La2Ir3PdAl4 [P-4m2]; GGA-PBEsol; DOS within ~0.4 eV of E_F: 0.639 states/eV per atom